Simulation summary

CrGa₁₅Si₈Te₈ in C2 / r²SCAN+rVV10 / magnetic moment: 0.00 Bohr magnetons per atom
EuH₂(210) surface in Pnma / r²SCAN / surface energy σ: 0.78 J/m^2
La5Pb3 in P63/mcm, (10-10) surface / LDA / surface energy σ: 0.90 J/m^2
Al₄C₄Sn in P6₃mc / HSE06 / E_form: 0.08 eV per atom
ordered FeGa₀.₅Al₀.₅(101) surface in Pmmm / r²SCAN / surface energy σ: 1.49 J/m^2
LaSe₃Y in Pnma / r²SCAN / cell volume per atom: 26.6 Å3/atom
AgO₂Y in P6₃/mmc / HSE06 / E_form: -2.37 eV per atom
Ag8Al8TeS15 in C2 / G0W0 with spin-orbit coupling / theoretical bandgap: 3.04 eV
B₆Co₂₁U₂(111) surface in Fm3̄m / RPBE / adsorption energy of atomic hydrogen at the GGA-RPBE level: -0.41 eV / DFT-RPBE CH₃ adsorption energy: 0.62 eV / ΔE(*H) − ΔE(*CH₃) (GGA-RPBE): -1.03 eV
BaCaGa₄O₈ in Imm2 / HSE06 / theoretical bandgap: 4.89 eV
N₂NaNb(101̄4) surface in R3̄m / r²SCAN / surface energy σ: 0.74 J/m^2
Sr2Sc2Ge2O in I4/mmm / r²SCAN / cell volume per atom: 22.6 Å3/atom
FeGa₂Mn(111) surface in I4/mmm / r²SCAN / surface energy σ: 1.46 J/m^2
Cl₆Cs₂MoNa double perovskite / r²SCAN+U+rVV10 / cell volume per atom: 27.9 Å3/atom
Mn5Ga in Cmmm, (041) surface / r²SCAN / surface energy σ: 1.71 J/m^2
MgIn2O4 in P4122 / r²SCAN / high-frequency dielectric constant: 4.02 / wavenumber of the lowest optical phonon at the Γ point: 87 cm⁻¹ / highest zone-centre vibrational frequency including the LO shift: 669 cm⁻¹